First-principles data

formula & space group & system & functional & calculated band gap E_g [eV] \\
\hline
HgNBr & P21/c, monoclinic & at p = 4 GPa & PW91 & 0.37 \\